formula	space group	case	functional	remark	result
(001)-oriented YbTe surface	Fm$\bar{3}$m, cubic	9.3 Å film	HSE03	4f levels left out	ionization energy 5.04 eV
(100)-oriented MnP-type NiGe surface	-	8.1 Å film	DFT-LDA	-	D(E) averaged from about 0.2 eV below to about 0.2 eV above E$_{F}$ 0.555 states/eV per atom
TaWN2	P3m1	(11-20) surface, 9.2 Å film	DFT (PBEsol)	doubtful: it includes the strain energy of another functional's geometry	surface energy σ 1.51 J/m^2
TaNb2C3	Immm	-	PET-OMAD-S (machine-learned potential)	-	average volume per atom 11.0 Å³/atom